Computed values

CuS2/AlP(110) | r²SCAN | interface energy per unit area: -1.21 J m⁻²
Pnnm CaCl2(010) on Ia-3 Y2O3(110) | r2SCAN+rVV10 with HSE06 band edges | barrier height for holes going from the film to the substrate: -0.38 eV | barrier height for electrons going from the substrate to the film: 0.99 eV
largely disordered Au3Hf on amorphous HfSiO4, with 4.5 interfacial O atoms per nm² | r2SCAN with HSE06 band edges (remark: a learned potential made the glass; doubtful) | p-SBH: 3.825 eV
rock-salt NbN(100) grown on Ca3SnO(100) | r2SCAN+rVV10 (remark: this method failed a lab check: work of separation) | work of separation W_sep: 1.09 J m⁻²